Simulation summary

PBEsol + dilute-defect thermodynamics with r2SCAN vibrations run on VSi2 (space group P6_222), Si_{i} center, in an open site, not as a dumbbell, lowest such form found (remark: not checked against measurements) finished: log10 ceq (per lattice site) at 400 °C, stoichiometric composition = -32.7, log10 of the equilibrium defect site fraction (per lattice site) at 400 °C, 0.2 at.% Si excess = -26.7, log10 of the equilibrium defect site fraction (per lattice site) at 400 °C, 0.2 at.% V excess = -36.8
r2SCAN + dilute-defect thermodynamics with r2SCAN vibrations run on Al6Re (space group Cmcm), Re on Al's site, site of multiplicity 8 and symmetry m.. (remark: not checked against measurements) finished: log10 ceq (per lattice site) at 400 °C, stoichiometric composition = -12.4, log10 of the equilibrium defect site fraction (per lattice site) at 400 °C, 0.2 at.% Al excess = -20.6, log10 of the equilibrium defect site fraction (per lattice site) at 400 °C, 0.2 at.% Re excess = -2.7
r2SCAN + dilute-defect thermodynamics with r2SCAN vibrations run on ScAl3 (space group Pm-3m), V_{Al} center (remark: this method missed its lab check on diffusion in compounds) finished: log10 ceq (per lattice site) at 400 °C, stoichiometric composition = -9.3, log10 of the equilibrium defect site fraction (per lattice site) at 400 °C, 0.2 at.% Al excess = -11.7, log10 of the equilibrium defect site fraction (per lattice site) at 400 °C, 0.2 at.% Sc excess = -7.1
PBEsol + dilute-defect thermodynamics with r2SCAN vibrations run on TaAl3 (space group I4/mmm), V_{Al} center, site of multiplicity 4 and symmetry -4m2, D022 structure (remark: the same calculation in r2SCAN missed its lab check on diffusion in compounds) finished: log10 ceq (per lattice site) at 400 °C, stoichiometric composition = -15.1, log10 of the equilibrium defect site fraction (per lattice site) at 400 °C, 0.2 at.% Al excess = -17.3, log10 of the equilibrium defect site fraction (per lattice site) at 400 °C, 0.2 at.% Ta excess = -13.5
r2SCAN + dilute-defect thermodynamics with r2SCAN vibrations run on AlCu (space group C2/m), Cu_{Al} center, site of multiplicity 2 and symmetry 2/m, cell with β = 125° (remark: not checked against measurements) finished: log10 ceq (per lattice site) at 400 °C, stoichiometric composition = -3.8, log10 of the equilibrium defect site fraction (per lattice site) at 400 °C, 0.2 at.% Al excess = -5.0, log10 of the equilibrium defect site fraction (per lattice site) at 400 °C, 0.2 at.% Cu excess = -2.8
r2SCAN + dilute-defect thermodynamics with r2SCAN vibrations run on Hf2Si (space group I4/mcm), V_{Hf} center (remark: this method missed its lab check on diffusion in compounds) finished: log10 ceq (per lattice site) at 400 °C, stoichiometric composition = -28.8, log10 of the equilibrium defect site fraction (per lattice site) at 400 °C, 0.2 at.% Hf excess = -36.9, log10 of the equilibrium defect site fraction (per lattice site) at 400 °C, 0.2 at.% Si excess = -23.3
r2SCAN + dilute-defect thermodynamics with r2SCAN vibrations run on Al2Cu (space group I4/mcm), Cu_{Al} center (remark: not checked against measurements) finished: log10 ceq (per lattice site) at 400 °C, stoichiometric composition = -4.7, log10 of the equilibrium defect site fraction (per lattice site) at 400 °C, 0.2 at.% Al excess = -6.8, log10 of the equilibrium defect site fraction (per lattice site) at 400 °C, 0.2 at.% Cu excess = -2.7
RPBE + dilute-defect thermodynamics with r2SCAN vibrations run on Ni3Si (space group Pm-3m), V_{Si} center (remark: the same calculation in r2SCAN missed its lab check on diffusion in compounds; uses lower magnetic states in which it wasn't relaxed) finished: log10 ceq (per lattice site) at 400 °C, stoichiometric composition = -14.4, log10 of the equilibrium defect site fraction (per lattice site) at 400 °C, 0.2 at.% Ni excess = -10.9, log10 of the equilibrium defect site fraction (per lattice site) at 400 °C, 0.2 at.% Si excess = -17.8
RPBE + dilute-defect thermodynamics with r2SCAN vibrations run on HfAl3 (space group I4/mmm), Hf_{Al} center, site of multiplicity 4 and symmetry -4m2, D022 structure (remark: not checked against measurements) finished: log10 ceq (per lattice site) at 400 °C, stoichiometric composition = -10.6, log10 of the equilibrium defect site fraction (per lattice site) at 400 °C, 0.2 at.% Al excess = -20.9, log10 of the equilibrium defect site fraction (per lattice site) at 400 °C, 0.2 at.% Hf excess = -5.1
RPBE + dilute-defect thermodynamics with r2SCAN vibrations run on NbAl3 (space group I4/mmm), V_{Al} center, site of multiplicity 2 and symmetry 4/mmm, D022 structure (remark: the same calculation in r2SCAN missed its lab check on diffusion in compounds) finished: log10 ceq (per lattice site) at 400 °C, stoichiometric composition = -12.8, log10 of the equilibrium defect site fraction (per lattice site) at 400 °C, 0.2 at.% Al excess = -15.8, log10 of the equilibrium defect site fraction (per lattice site) at 400 °C, 0.2 at.% Nb excess = -10.6
RPBE + dilute-defect thermodynamics with r2SCAN vibrations run on TiAl2 (space group Cmmm), Al_{Ti} center, with the a axis shorter than b (remark: not checked against measurements) finished: log10 ceq (per lattice site) at 400 °C, stoichiometric composition = -7.8, log10 of the equilibrium defect site fraction (per lattice site) at 400 °C, 0.2 at.% Al excess = -2.7, log10 of the equilibrium defect site fraction (per lattice site) at 400 °C, 0.2 at.% Ti excess = -12.8
RPBE + dilute-defect thermodynamics with r2SCAN vibrations run on Al2Au (space group Fm-3m), V_{Al} center (remark: the same calculation in r2SCAN missed its lab check on diffusion in compounds) finished: log10 ceq (per lattice site) at 400 °C, stoichiometric composition = -8.5, log10 of the equilibrium defect site fraction (per lattice site) at 400 °C, 0.2 at.% Al excess = -10.3, log10 of the equilibrium defect site fraction (per lattice site) at 400 °C, 0.2 at.% Au excess = -6.6
r2SCAN + dilute-defect thermodynamics with r2SCAN vibrations run on Al3Ni5 (space group Cmmm), Al_{Ni} center, site of multiplicity 4 and symmetry 2mm, with the a axis shorter than b (remark: not checked against measurements) finished: log10 ceq (per lattice site) at 400 °C, stoichiometric composition = -12.1, log10 of the equilibrium defect site fraction (per lattice site) at 400 °C, 0.2 at.% Al excess = -10.9, log10 of the equilibrium defect site fraction (per lattice site) at 400 °C, 0.2 at.% Ni excess = -13.3
RPBE + dilute-defect thermodynamics with r2SCAN vibrations run on YSi (space group Cmcm), Si vacancy (remark: the same calculation in r2SCAN missed its lab check on diffusion in compounds) finished: log10 ceq (per lattice site) at 400 °C, stoichiometric composition = -13.8, log10 of the equilibrium defect site fraction (per lattice site) at 400 °C, 0.2 at.% Si excess = -20.8, log10 of the equilibrium defect site fraction (per lattice site) at 400 °C, 0.2 at.% Y excess = -2.4
r2SCAN + dilute-defect thermodynamics with r2SCAN vibrations run on LiAl3 (space group Pm-3m), Li_{i} center, Li-Li dumbbell on Li's site, oriented about ⟨001⟩ (remark: not checked against measurements) finished: log10 ceq (per lattice site) at 400 °C, stoichiometric composition = -14.2, log10 of the equilibrium defect site fraction (per lattice site) at 400 °C, 0.2 at.% Al excess = -14.3, log10 of the equilibrium defect site fraction (per lattice site) at 400 °C, 0.2 at.% Li excess = -14.2
RPBE + dilute-defect thermodynamics with r2SCAN vibrations run on LuSi (space group Cmcm), Lu on Si's site (remark: not checked against measurements) finished: log10 ceq (per lattice site) at 400 °C, stoichiometric composition = -30.6, log10 of the equilibrium defect site fraction (per lattice site) at 400 °C, 0.2 at.% Lu excess = -9.0, log10 of the equilibrium defect site fraction (per lattice site) at 400 °C, 0.2 at.% Si excess = -44.4
r2SCAN + dilute-defect thermodynamics with r2SCAN vibrations run on TiSi2 (space group Cmcm), Si vacancy, site of multiplicity 4 and symmetry m2m, lowest such form found (remark: this method missed its lab check on diffusion in compounds) finished: log10 ceq (per lattice site) at 400 °C, stoichiometric composition = -6.5, log10 of the equilibrium defect site fraction (per lattice site) at 400 °C, 0.2 at.% Si excess = -8.7, log10 of the equilibrium defect site fraction (per lattice site) at 400 °C, 0.2 at.% Ti excess = -2.3
PBEsol + dilute-defect thermodynamics with r2SCAN vibrations run on Re2Al (space group I4/mmm), Al vacancy (remark: the same calculation in r2SCAN missed its lab check on diffusion in compounds) finished: log10 ceq (per lattice site) at 400 °C, stoichiometric composition = -21.8, log10 of the equilibrium defect site fraction (per lattice site) at 400 °C, 0.2 at.% Al excess = -26.8, log10 of the equilibrium defect site fraction (per lattice site) at 400 °C, 0.2 at.% Re excess = -16.9
PBEsol + dilute-defect thermodynamics with r2SCAN vibrations run on ScSi (space group Cmcm), Si_{Sc} center (remark: not checked against measurements) finished: log10 ceq (per lattice site) at 400 °C, stoichiometric composition = -17.8, log10 of the equilibrium defect site fraction (per lattice site) at 400 °C, 0.2 at.% Sc excess = -44.6, log10 of the equilibrium defect site fraction (per lattice site) at 400 °C, 0.2 at.% Si excess = -2.7
PBEsol + dilute-defect thermodynamics with r2SCAN vibrations run on Al3Pd2 (space group P-3m1), V_{Al} center, site of multiplicity 2 and symmetry 3m. (remark: the same calculation in r2SCAN missed its lab check on diffusion in compounds) finished: log10 ceq (per lattice site) at 400 °C, stoichiometric composition = -17.7, log10 of the equilibrium defect site fraction (per lattice site) at 400 °C, 0.2 at.% Al excess = -18.1, log10 of the equilibrium defect site fraction (per lattice site) at 400 °C, 0.2 at.% Pd excess = -17.3
PBEsol + dilute-defect thermodynamics with r2SCAN vibrations run on AlMo3 (space group Pm-3n), V_{Mo} center (remark: the same calculation in r2SCAN missed its lab check on diffusion in compounds) finished: log10 ceq (per lattice site) at 400 °C, stoichiometric composition = -22.8, log10 of the equilibrium defect site fraction (per lattice site) at 400 °C, 0.2 at.% Al excess = -21.2, log10 of the equilibrium defect site fraction (per lattice site) at 400 °C, 0.2 at.% Mo excess = -24.4
r2SCAN + dilute-defect thermodynamics with r2SCAN vibrations run on ZrSi (space group Cmcm), Zr_{Si} center (remark: not checked against measurements) finished: log10 ceq (per lattice site) at 400 °C, stoichiometric composition = -36.9, log10 of the equilibrium defect site fraction (per lattice site) at 400 °C, 0.2 at.% Si excess = -56.8, log10 of the equilibrium defect site fraction (per lattice site) at 400 °C, 0.2 at.% Zr excess = -8.7
r2SCAN + dilute-defect thermodynamics with r2SCAN vibrations run on CoSi (space group P2_13), antisite–interstitial pair (Si_Co + Co_i), lowest such form found (remark: not checked against measurements; the vibrations' electronic state is unsure) finished: log10 ceq (per lattice site) at 400 °C, stoichiometric composition = -43.8, log10 of the equilibrium defect site fraction (per lattice site) at 400 °C, 0.2 at.% Co excess = -46.5, log10 of the equilibrium defect site fraction (per lattice site) at 400 °C, 0.2 at.% Si excess = -38.5
RPBE + dilute-defect thermodynamics with r2SCAN vibrations run on Al3Ru2 (space group I4/mmm), V_{Ru} center (remark: the same calculation in r2SCAN missed its lab check on diffusion in compounds; uses lower magnetic states in which it wasn't relaxed) finished: log10 ceq (per lattice site) at 400 °C, stoichiometric composition = -13.7, log10 of the equilibrium defect site fraction (per lattice site) at 400 °C, 0.2 at.% Al excess = -7.1, log10 of the equilibrium defect site fraction (per lattice site) at 400 °C, 0.2 at.% Ru excess = -20.1